First-principles data

With one-shot HSE06 on r²SCAN+rVV10 orbitals and geometries, we obtain for a wurtzite ZnO (0001) slab model (space group P63mc, 7 cation layers, no substrate) (2×2 cell, with 2 × (OH⁻ added on the positive face and H⁺ added on the negative face), doped with 2 N for O and 1 O vacancy per 36 Å² cell, dopants in the outermost cation layer at the polarization's negative face) (remark: the same calculation in r2SCAN+rVV10 missed its lab check; unsure, as the film's gap is nearly or fully closed in r2SCAN+rVV10 with the dopants in the middle) a seg. energy w.r.t. film centre (negative = favourable) of -1.405 eV per N.